PBEsol on HSE06 geometries gives an Ag-on-Al substitution (AgAl) in AlN (charge -1, spin 1/2, about C3v symmetry, nucleus: N with 3 Al at 1.81 to 1.84 Å and 1 Ag at 2.18 Å, 3.49 Å from the atom with the most spin, mean of 3 alike) an isotropic part of the nitrogen-14 hyperfine tensor of 1.89 MHz, an axial part b of the ¹⁴N hyperfine interaction (A∥ = a_iso + 2b) of 3.50 MHz, a ¹⁴N quadrupole coupling constant e²qQ/h of 1.11 MHz and a Voronoi spin population of the atom of 0.070 electrons.